Simulation summary

With r2SCAN on HSE06 geometries, we obtain for Zn on Si's site next to interstitial Cu in diamond cubic Si (space group Fd-3m) (charge 0, spin 1/2, about Cs symmetry, nucleus: Cu with 1 Zn at 2.32 Å and 7 Si at 2.52 to 2.89 Å, part of the defect, 2.53 Å from the atom with the most spin) a net spin on the atom (in its Voronoi cell) of 0.056 electrons. With HSE06 hybrid DFT, we obtain for F on C's site in 4H-SiC (space group P63mc) (4H polytype, charge +2, spin 1/2, on the quasi-cubic site of C, about Cs symmetry, nucleus: Si with 4 C at 1.88 to 1.89 Å, 3.14 Å from the atom with the most spin) (remark: this charge is never the stable one) a net spin on the atom (in its Voronoi cell) of 0.018 electrons, a net s spin on the atom (in its PAW sphere) of 0.011 electrons, a net p spin on the atom (in its PAW sphere) of 0.002 electrons and a net d spin on the atom (in its PAW sphere) of 0.001 electrons. Calculations on interstitial Au (Auᵢ) in beta-silicon nitride (space group P6₃/m, #176) (charge 0, spin 1/2, about C3h symmetry, nucleus: Si with 4 N at 1.73 Å, 6.06 Å from the atom with the most spin, mean of 6 alike) with r2SCAN on HSE06 geometries yield a net spin on the atom (in its Voronoi cell) of 0.000 electrons. With HSE06 hybrid DFT, we obtain for the Cu–B complex (Cuᵢ–B(Si)) in quartz (silicon dioxide) (space group P3₂21, #154) (charge +1, spin 1/2, about C1 symmetry, nucleus: Cu with 3 O at 1.84 to 2.00 Å and 1 B at 2.53 Å, part of the defect and with the most spin) a net spin on the atom (in its Voronoi cell) of 0.764 electrons, a net s spin on the atom (in its PAW sphere) of 0.019 electrons, a net p spin on the atom (in its PAW sphere) of 0.002 electrons and a net d spin on the atom (in its PAW sphere) of 0.739 electrons. With r2SCAN on HSE06 geometries, we obtain for interstitial Co (Coᵢ) in baddeleyite-type hafnia (charge +3, spin 1, about Ci symmetry, nucleus: O with 4 Hf at 2.15 to 2.27 Å, 2.58 Å from the atom with the most spin, mean of 2 alike) a net spin on the atom (in its Voronoi cell) of 0.043 electrons.